Calculated properties

Compound & System & Method & Shortest bond length from Cu to the ligand's amine N [Å] & Longest bond length from Cu to the ligand's amine N [Å] \\
\hline
[Cu(C$_2$H$_8$N$_2$)$_2$]+ in aqueous media & distorted tetrahedral, singlet, ligand bound by 4 amine N; ligand, in any protonation state: ethylenediamine & B3LYP-D4/C-PCM with no outer waters & 2.140 & 2.153 \\